First-principles data

In2PAs in P-3m1, P-3m1 order with 25% unlike pairs
functional: GFN1-xTB (tight binding)
remark: doubtful: it relaxed to a cell whose proportions differ from the given one's by over 8%
total energy minus that of the P-3m1 configuration in which 12% of pairs are unlike: 5.273 meV per atom

TiNbC in P-3m1, P-3m1-ordered, unlike-pair fraction 25%
functional: r2SCAN+rVV10
remark: doubtful: it includes the strain energy of another functional's geometry
total energy minus that of the P-3m1 configuration in which 12% of pairs are unlike: 22.30 meV per atom